DFT (PBEsol) gives AlIn2GaO6 (space group R3, no. 146) (remark: doubtful) a mh* (harmonic average over directions) of 1.873 m_0.